{"compound": "ordered Sn0.125Si0.875C", "space_group": "Pm", "system": "nitrogen at the carbon position (N_C) (site 2 of 8), dopant: N, 12.5%", "method": "r2SCAN meta-GGA", "lattice constant a [Å]": 5.441, "lattice constant b [Å]": 3.129, "lattice constant c [Å]": 10.20, "mean distance from the doped site to its 4 nearest neighbours [Å]": 1.914, "change in volume per atom [%]": -1.121}
{"compound": "Ni2CoSi6", "space_group": "Immm", "method": "GGA-PBEsol", "lattice constant a [Å]": 3.786, "lattice constant b [Å]": 5.360, "lattice constant c [Å]": 11.35, "density [g/cm³]": 4.974, "mean distance to the nearest neighbour [Å]": 2.307, "shortest distance between two atoms [Å]": 2.301}